{"compound": "AuBi2As", "space_group": "R-3m, rhombohedral", "method": "r2SCAN+rVV10", "electronic density of states at the Fermi level N(E_F) [per eV per atom]": 0.43}
{"compound": "CrRh2Pt3", "space_group": "Fddd, orthorhombic", "method": "r²SCAN", "electronic density of states at the Fermi level N(E_F) [per eV per atom]": 1.15}